Computed values

When Ce-doped polar orthorhombic HfO2 (Pca2₁) with Ce on 6.25% of cation sites ((111) film at +3% biaxial strain, one quasi-random Hf30Ce2O64 cell, uniform polarization reversal through the tetragonal structure) is calculated with r2SCAN+rVV10 (remark: this method missed its lab check; the tetragonal structure is distorted; real films switch at far lower fields), the forward intrinsic coercive field (maximum-slope estimate from the switching path) is 7.1 MV/cm and the backward-switching intrinsic Ec, from the steepest gradient of the energy–polarization path is 23.8 MV/cm. We ran LAK on r2SCAN geometries on an O atom (bonded to 2 Ga and 1 Zn; 2.63 Å from the defect) at an O vacancy holding one H (charge -1; as H on metal; the missing O was bonded to 2 Ga and 2 Zn; nearest metals Ga at 1.8 Å, Ga at 2.2 Å, Zn at 2.4 Å, Zn at 2.6 Å and Zn at 2.9 Å) in a-InGaZnO (In:Ga:Zn = 1:3:6) (remark: such values missed their lab check; a learned potential made the glass; metals trap two of the electrons, and in HSE06 such forms are almost never as stable as charge +1) and found that its electric quadrupole coupling constant C_Q of the O-17 nucleus is 4.32 MHz.